{"compound": "CuAu-ordered GaAlN2", "system": "+1% biaxial strain in the (001) plane", "method": "GW (G0W0 from PBE)", "computed band gap [eV]": 4.25}
{"compound": "RhTe", "space_group": "P63/mmc", "method": "PW91", "computed band gap [eV]": 0.00}